crystal; symmetry; case; experimental value; functional; remark; result
NdZnPO; R-3m; -; -; DFT (r2SCAN); -; "frequency of the strongest IR mode 274 cm^-1; band strength A of the most intense IR absorption 948 km/mol; total infrared absorption intensity 3269 km/mol; max. polar LO freq. 533 cm^-1"
yttrium scandate; Ibca, orthorhombic; mobile holes (h⁺); -; HSE06 with spin–orbit coupling; -; "S (300 K, doping 1e+18 cm⁻³) 706 μV/K; S (300 K, doping 1e+19 cm⁻³) 508 μV/K; S (300 K, doping 1e+20 cm⁻³) 312 μV/K; S (300 K, doping 1e+21 cm⁻³) 128 μV/K"
Ba2Al2O5; Imma, orthorhombic; -; -; DFT (r2SCAN); -; "Δa/a (%) per 1% ΔV/V 0.28; percent change in lattice parameter b per 1% change in volume 0.43; percentage change in lattice constant c for a volume change of 1% 0.29"
K2FeP2S6; P21/c, monoclinic; -; -; r2SCAN and HSE06; -; static k value 9
Zr2AlC; R-3m, rhombohedral; -; -; DFT (r2SCAN); -; "Fermi-surface rms of the electron group velocity 0.61 ×10⁶ m/s; logarithmic average phonon frequency ω_log 16 meV; λ-weighted rms phonon frequency √⟨ω²⟩ 28 meV; Eliashberg function moment 2∫ω α²F(ω) dω 300 meV²; energy below which phonons contribute 50% of the EPC constant λ 16 meV; high-energy cut-off of the phonon spectrum 73 meV"
Cu3Au-type PdCu3; -; Pd 3d XPS peak, reference: palladium, in space group 225; -; DFT (r2SCAN); -; "binding energy below the Fermi energy 335.97 eV; binding energy shift ΔE_B 0.89 eV; initial-state term of the binding energy shift ΔE_B 0.25 eV; final-state contribution to the core-level shift 0.64 eV"
YAgSe2; P212121; -; -; DFT (r2SCAN); -; "square root of the a-axis mean-square displacement of Se at 298 K 0.104 angstrom; r.m.s. amplitude of vibration of selenium parallel to the b axis at 298 K 0.105 angstrom; 298 K rms displacement ⟨u_c²⟩^(1/2) of selenium atoms 0.104 angstrom"
Tb3Si2S8I; C2/c, monoclinic; at 300 K; -; DFT (r2SCAN); -; "phonon thermal conductivity (κ_ph) 0.77 W/(m·K); isotopically pure lattice thermal conductivity 0.77 W/(m·K); lattice thermal conductivity at a grain size of 100 nm 0.66 W/(m·K); lattice thermal diffusivity 0.48 mm²/s; isochoric heat capacity Cv 1.61 MJ/(m³ K); heat-capacity-weighted mean anharmonic linewidth relative to frequency (%) 3.4"
Ca2ZnSbAs; P21/m; at 300 K; -; r2SCAN+rVV10; -; "intragranular κ_lat along the a axis (grain size 100 nm) 1.2 W/(m·K); b-axis lattice thermal conductivity of a single 100 nm grain 2.5 W/(m·K); grain-interior phonon thermal conductivity parallel to c at 100 nm grain size 0.96 W/(m·K)"
MnBr2·2H2O; C2/m, monoclinic; -; density 3.102 g/cm³ (CoCl2·2H2O type, monoclinic, 298 K, X-ray density); r2SCAN+U+rVV10; -; "E_above_hull 0.0 meV per atom; volumetric mass density 3.22 g cm⁻³"
LaMoN3; R3c, rhombohedral; -; -; HSE06 with spin–orbit coupling; -; "σ_a/τ (undoped, 900 K) 0.00014 ×10¹⁸ per Ω m s; undoped conductivity σ along lattice vector c divided by scattering time τ at 900 K 0.00016 ×10¹⁸ per Ω m s"
YAlSi; Cmcm, orthorhombic; mobile holes (h⁺); -; r2SCAN with spin–orbit coupling; The undoped crystal's own electrons and holes change the coefficient by 10 μV/K or more up to 10²¹ per cm³ at 300 K, up to 10²¹ at 600 K and up to 10²¹ at 900 K, and the second set's often at heavier doping and lower temperature too. Those values hang on the overlap, and on giving electrons and holes the same relaxation time. r2SCAN can close a real gap; "S (600 K, doping 1e+18 cm⁻³) 7 μV/K; S (600 K, doping 1e+19 cm⁻³) 7 μV/K; S (600 K, doping 1e+20 cm⁻³) 7 μV/K; S (600 K, doping 1e+21 cm⁻³) 6 μV/K"